DFT results

α-cristobalite SiO₂(101) surface with 4.9 single silanol groups/nm², reaction O-SiHCl2* + NH3 → O-SiCl2(NH2)* + H2 (co-reactant's ligand exchange; following O-H* + SiHCl3 → O-SiHCl2* + HCl; the grafted Si is bonded to one O of the surface), slab area 1.63 nm² per cell
functional: r2SCAN+rVV10
highest occupied level of the slab relative to the vacuum level before the reaction: -8.08 eV
energy of the slab's lowest unoccupied state relative to the vacuum level before reaction: -1.37 eV
outward dipole moment of the cell at the transition state relative to the unreacted surface: 0.14 e Å